First-principles data

According to derived from HSE06, and from the study of a defect (r2SCAN, against HSE06's band edges, with one trapped carrier's self-interaction removed), and from the study of a defect (r2SCAN, against HSE06's band edges), interstitial H in HfTiO4 [C2/c] has a formation energy of H⁺ at hydrogen's donor level of 2.03 eV.
At the r2SCAN level, the CsTh2TeSe2 (0001) surface [P-3m1] shows a work function of 1.8 eV.
At the r2SCAN level, the (111) surface of GeSi3O8 [Cc] (remark: may be polar) shows a surface energy of 2.1 J/m2.
At the r2SCAN+rVV10 level, ordered HfPtSn0.5Ge0.5 [R3m] shows a density of 12.92 g/cm³, an energy above competing phases of 15 meV/atom and a cohesive energy of 6.58 eV/atom.
According to RPBE, the Cs6RhPd23Te12 (001) surface [Cm] (remark: relaxed again to a volume 8% larger than its try's) has an adsorption energy of H by RPBE of -0.02 eV.
At the r2SCAN level, the Ca3CrN3 (0001) surface [P63/m] (spin-unpolarized) shows a work function of 2.5 eV.
At the r2SCAN level, monoclinic thallium gallium disulfide [C2/c] shows an energy of formation of -0.8 eV/atom.
According to HSE06, Ag15Sn2P15N32 [I-4] has a calculated band gap of 2.8 eV.